Computed values

LiO₄I (I4₁/a, #88), freestanding sheet, 1L
functional: PBE+D3(BJ)
cleavage energy: 0.4 J/m^2

titanium tungsten molybdenum sulfide Ti₂WMoS₈ (P3m1, #156)
functional: r²SCAN
remark: doubtful
density of states N(E) averaged over approximately EF ± 0.4 eV: 0.151 states/eV per atom

(112̄0) ordered ZnSe₀.₅Te₀.₅ surface (P3m1, #156), 6.2 Å thick
functional: HSE06@PBE
CBM depth below vacuum: 3.2 eV

SbPO4 (P21/m), (010) surface, 14.6 Å film
functional: PBEsol
surface formation energy: 0.2 J/m^2

WMoS2Se2 (P-6m2), neutral Se-on-S antisite, 24-atom cell, from the pure elements
functional: LDA
remark: doubtful: it includes the strain energy of another functional's geometry
E_form: 0.7 eV

indium gallium aluminum arsenide In₂Ga₂AlAs₅ (R3m, #160)
functional: PET-OMAD-S (machine-learned potential)
softest optical mode frequency at q = 0 (negative if unstable): 33.25 cm⁻¹

titanium bismuth aluminum oxide TiBi₂AlO₆ (R3̄, #148), (112̄0) face, 11.1 Å thick
functional: PBE
remark: doubtful: it includes the strain energy of another functional's geometry
surface formation energy: 0.4 J/m^2

W₃GeSi₅ (C2, #5)
functional: PBEsol
minimum interatomic distance: 2.548 Å

zirconium titanium nitride ZrTiN (Cmmm, #65), (010) face, 15.4 Å thick
functional: PBE
density of states N(E) averaged over approximately EF ± 0.2 eV: 0.832 states/eV per atom

Pt-Zn-Ag compound Pt₂ZnAg (P4/mmm, #123), neutral vacancy on the Pt sublattice (VPt), supercell of 32 atoms
functional: PBEsol
mean outward NN displacement Δr around the defect: -0.036 Å
maximum atomic displacement in the host lattice: 0.163 Å

P-AuBr, freestanding sheet, 2 layers thick
functional: revTPSS
ionisation energy: 5.3 eV

rubidium palladium bismuth arsenide Rb₂PdBiAs (Amm2, #38)
functional: r²SCAN
calculated bandgap energy: 0.6 eV

Sn₃GeSi₂N₈ (Pm, #6)
functional: LDA
calculated bandgap energy: 1.9 eV

lanthanum cerium chloride LaCeCl₆ (P6̄, #174)
functional: r2SCAN0
remark: doubtful
calculated largest spacing between adjacent energy levels near the Fermi level: 5.378 eV

Ba3BAsO3 (P63/mmc), F substituting for O, 5.56% F
functional: PBE
calculated largest spacing between adjacent energy levels near the Fermi level: 1.502 eV
calculated energy separation between the highest filled and lowest empty states: 0.000 eV

Na4PdPtAs4 (C2/m), (100) surface, 13.6 Å film
functional: MACE-MPA-0 (machine-learned potential)
surface formation energy: 0.3 J/m^2